Simulation summary

compound & symmetry & system & method & remark & result \\
\hline
NbHf2C3 (10-10) surface & P-3m1, trigonal & 5.6 Å thick layer & vdW-DF3-opt2 & - & work function 3.88 eV \\
Ag5Pd6Mg (0 1 0) surface & Cmmm, orthorhombic & 6.0 Å thick layer & GGA-PBEsol & - & surface energy 1.47 J/m² \\
Ni2Pt2TiHf2As4 & Pm, monoclinic & - & HSE06 & - & density of states within about 0.4 eV of the Fermi level 0.194 states/eV per atom \\
In2BaTe4 (1 0 1) surface & P4/nbm, tetragonal & 13.6 Å thick layer & r²SCAN & - & electron affinity 4.09 eV \\
ZnCdI4 & P-4m2, tetragonal & Zn-site Ga (Ga_Zn), 1/4 substitution & DSH & - & calculated widest gap near the Fermi level 1.729 eV; calculated gap between filled and empty levels 0.000 eV \\
Al9LaCa2 & R-3m, rhombohedral & Ca-site Mg (Mg_Ca), 1/8 substitution & GGA-PBEsol & - & substitution energy 1.03 eV \\
Cd5Mg3Se8 & Pm, monoclinic & Se-site S (S_Se) (site 6 of 6), 1/16 substitution & B1WC & - & calculated widest gap near the Fermi level 2.182 eV; calculated gap between filled and empty levels 2.182 eV \\
TaHfVC3 (1 1 0) surface & I4mm, tetragonal & 8.8 Å thick layer & HSE06 & - & work function 3.50 eV \\
Cd3MgS2Se2 (11-20) surface & R3m, rhombohedral & 10.5 Å thick layer & HSE06 & - & electron affinity 3.86 eV \\
Cd2RaP2 (1 0 0) surface & I4/mmm, tetragonal & 8.5 Å thick layer & sX-LDA & doubtful: it includes the strain energy of another functional's geometry & surface energy 0.82 J/m² \\
Al4Ga2PdLa & P4/mmm, tetragonal & Pd-site Cu (Cu_Pd), 1/4 substitution & GGA-PBEsol & - & substitution energy 1.73 eV \\
InPdPt (0 1 0) surface & C2/m, monoclinic & 6.2 Å thick layer & BLYP & - & work function 4.16 eV \\
BiPd6As & C2/m, monoclinic & - & r²SCAN & - & density of states within about 0.4 eV of the Fermi level 0.578 states/eV per atom \\
Sn3ZnPb4Se4Te4 & C2/m, monoclinic & - & r²SCAN & - & mean distance from Sn to its 6 nearest neighbours 3.086 Å; mean distance from Zn to its 6 nearest neighbours 2.995 Å \\
MgB2C2 & Pnnm, orthorhombic & - & rMS-RPBEl & - & calculated widest gap near the Fermi level 1.585 eV; calculated gap between filled and empty levels 1.585 eV \\
CrIn2Se4 & Imma & neutral Cr-on-In antisite (6-fold site), 28-atom cell, from the pure elements & PET-OMat-S (machine-learned potential) & - & formation energy -0.05 eV \\
Sc5Si2Te & Fmmm, orthorhombic & Te-site I (I_Te), 1/4 substitution & r2SCAN+SOC & doubtful: it includes the strain energy of another functional's geometry & substitution energy 1.52 eV \\
RbTlIn2I4 & P2/m & - & GGA-PBEsol & doubtful & hole mass (harmonic mean over directions) 0.296 m_e \\
CdNaAs (0 0 1) surface & Pnma, orthorhombic & 16.0 Å thick layer & optB86b-vdW & doubtful: it includes the strain energy of another functional's geometry & surface energy 0.59 J/m² \\
Zn2Au3Cu3Y8 & I4/mmm, tetragonal & - & r²SCAN & - & density 7.611 g/cm³; mean distance to the nearest neighbour 3.038 Å; lattice constant a 5.008 Å; lattice constant c 28.25 Å; mean distance from Au to its 8 nearest neighbours 3.060 Å; mean distance from Cu to its 8 nearest neighbours 3.061 Å \\
NbTaAsP & P1, triclinic & - & optB86b-vdW & - & calculated gap between filled and empty levels 0.000 eV \\
Sn2SrRb2Se4 (0 1 0) surface & C2/m, monoclinic & 8.4 Å thick layer & HSE12s & - & ionization potential 4.35 eV \\
Y4C2Te & P21/m, monoclinic & neutral Te-site vacancy (V_Te), 28-atom host supercell, chemical potentials taken from the elemental phases & r²SCAN & - & formation energy 4.09 eV \\
Pd2Ge & I4/mmm & - & r²SCAN & - & density of states within about 0.4 eV of the Fermi level 0.353 states/eV per atom \\